Calculated properties

hybrid DFT (HSE06) predicts that a (100) film of BaRuZnP (barium ruthenium zinc phosphide) (roughly 8 angstroms thick, using the ordered phase's crystallographic axes, outermost ruthenium atoms replaced by nickel) has a workfunction of 2.42 eV.